Simulation summary

unsupported (111) nanosheet comprising 6 cationic layers of orthorhombic Pca21-Hf$_{0.5}$Zr$_{0.5}$O$_{2}$, polar axis c, Hf and Zr in alternate planes, with 1 × (OH⁻ added on the positive face and H⁺ added on the negative face), doped with 1 Si for Hf per 45 Å² cell, dopants in the middle layers; LDA on r2SCAN+rVV10 geometries (remark: not checked against measurements); solution energy (taking up α-cristobalite and giving off monoclinic HfO2) 1.886 eV per Si
freestanding (111)-oriented monoclinic ZrO$_{2}$ (P21/c) thin film with a thickness of 6 cation layers, bare, doped with 1 Si for Zr per 49 Å² cell, dopants in the outermost cation layer; LDA on r2SCAN+rVV10 geometries (remark: not checked against measurements); solution energy (taking up α-cristobalite and giving off monoclinic ZrO2) 0.242 eV per Si; change on doping in the vacuum-level step (face near the dopants minus far face) 0.31 eV